First-principles data

According to optB88-vdW//rev-vdW-DF2, Ru(CO)4 adsorbed on O-precovered Ru(0001) with 7.9 O atoms per nm² (1.02 nm² cell) (remark: the same calculation in rev-vdW-DF2 missed its lab check on clean surfaces; an adsorbed state may be short-lived; it may split as it lands) has a change in adsorption energy from the clean surface (positive if weaker) of 1.27 eV.